First-principles data

1. MoV2S4Se2 (P3m1): rev-vdW-DF2 density of states within about 0.2 eV of the Fermi level 0.489 states/eV per atom, spin polarisation near the Fermi level -38.01 %, largest spin moment on one atom 0.726 μB
2. TiCo3Al5 (Imm2): DFT (PBEsol) energy of formation -0.3 eV per atom
3. Sn3Pb4Te7 (R3m), -3.6% (0001) biaxial strain: r2SCAN meta-GGA lattice constant a 4.402 Å, lattice constant c 81.50 Å, density 7.571 g/cm³, mean distance to the nearest neighbour 3.183 Å, shortest distance from Pb to its first shell of neighbours 3.219 Å, longest distance from Pb to its first shell of neighbours 3.240 Å
4. C3I3Sb3 (R-3c), at a pressure of 3 GPa: DFT-LDA hole mass (harmonic mean over directions) 0.653 m_e
5. CsCl-type cobalt monosilicide (Pm-3m), (110)-layered antiferromagnetic order: r2SCAN meta-GGA net moment 0.0 μB per atom
6. TbTe (Fm-3m): HSE06 hybrid DFT net moment 3.1 μB per atom
7. Co2Ir2Mo3Ta (Fmm2): DFT (PBEsol) volume 14 Å³ per atom
8. GaInAl4P4As2 (Cm), +3% strain applied along the [001] axis: r2SCAN meta-GGA lattice constant a 20.65 Å, lattice constant b 3.929 Å, lattice constant c 7.074 Å, density 3.502 g/cm³, mean distance to the nearest neighbour 2.401 Å, shortest distance from Al to its first shell of neighbours 2.355 Å
9. Nb2GeAs3 (P-4m2): SG4 density of states within about 0.2 eV of the Fermi level 0.280 states/eV per atom
10. Nb2NiS4Se2 (C2/m), [001]–[010] shear strain: +3.6%: HISS theoretical band gap 0.0 eV
11. SNF (P-421c), at a pressure of 2 GPa: GW (G₀W₀@r²SCAN) theoretical band gap 5.7 eV
12. Eu2H3Cl (P-3m1), +2.4% biaxial (0001) strain at constant perpendicular cell length: PBEsol+SOC net moment 2.3 μB per atom
13. MoTa5 (Cmmm), at a pressure of 4 GPa: r2SCAN meta-GGA lattice constant a 4.617 Å, lattice constant b 13.89 Å, lattice constant c 3.244 Å, density 15.98 g/cm³, mean distance to the nearest neighbour 2.787 Å, shortest distance from Mo to its first shell of neighbours 2.751 Å
14. Ag2SrSeTe (P3m1): r2SCAN meta-GGA energy of formation -0.9 eV per atom
15. BiPd2Te (P-6m2): MACE-MPA-0 (machine-learned potential) bulk modulus 82 GPa
16. TiSeS4 (P2/m), -1.2% (100) biaxial strain: DFT-LDA median energy of the optical transitions 1.862 eV